crystal	system	functional	remark	log10 of the prefactor of the reaction from the adsorbed state in s⁻¹ (250 °C)	log10 of the rate constant of the reaction from the adsorbed state in s⁻¹ (250 °C)
amorphous SiO₂ bearing 4.1 fluorine atoms per square nanometer	reaction aniline → NHPh* + H* (by N-H scission, opening one of the surface's Si-O bonds), 1.45 nm² cell, gas at 10 Pa	transition-state theory on r²SCAN+rVV10	this method missed its lab check on sticking probabilities; one patch of a glass that a learned potential made; the slab has a lower form; with estimated vibrations	11.7	-1.4